1. BaSrAu2Si2 (P-6m2, #187), 4 + 4 superlattice: r2SCAN density of states within about 0.4 eV of the Fermi energy 0.556 states/eV per atom
2. TaWRh4Ni2 (Amm2, #38), 1 + 1 superlattice: AM05 density of states within about 0.4 eV of the Fermi energy 0.655 states/eV per atom